Simulation summary

At the ωB97X-D3(BJ) level, the transition state of the gas-phase ligand exchange IrF6 + Ga(CH3)3 → Ir(CH3)F5 + Ga(CH3)2F (quartet path, step 2 of 2) shows a length of the Ir–F bond that is cleaved in the reaction of 2.36 Å, a Mayer bond order of the reaction's scissile Ir–F bond of 0.22, a length of the Ga–C bond that is cleaved in the reaction of 4.25 Å, a Mayer bond order of the reaction's scissile Ga–C bond of 0.00, a d(Ir–C) for the bond formed by the reaction of 2.69 Å and a Mayer bond order of the new Ir–C bond made by the reaction of 0.43.
According to ωB97X-D3(BJ), the transition state of the gas-phase ligand exchange IrHF5 + AlH3 → IrH2F4 + AlH2F (quartet path, step 1 of 2) has a length of the Ir–F bond that is cleaved in the reaction of 2.19 Å, a Mayer bond order of the reaction's scissile Ir–F bond of 0.19, a length of the Al–H bond that is cleaved in the reaction of 2.23 Å, a Mayer bond order of the reaction's scissile Al–H bond of 0.20, a d(Ir–H) for the bond formed by the reaction of 4.59 Å and a Mayer bond order of the new Ir–H bond made by the reaction of 0.00.